{"formula": "orthorhombic MnTa₃Se₈", "sg": "Imm2, #44", "xc": "r²SCAN+rVV10", "cell volume per atom [Å³/atom]": 21.6}